{"formula": "monoclinic Cr2 O12 S3", "sg": "P2₁/c", "xc": "r2SCAN+U", "electrons per atom (filled shells, Cr 3d)": 4.0, "band centre from the valence band top (filled shells, Cr 3d) [eV]": -2.25, "electrons per atom (filled shells, S 3p)": 1.2, "band centre from the valence band top (filled shells, S 3p) [eV]": -6.79, "electrons per atom (filled shells, O 2p)": 4.9, "band centre from the valence band top (filled shells, O 2p) [eV]": -3.50}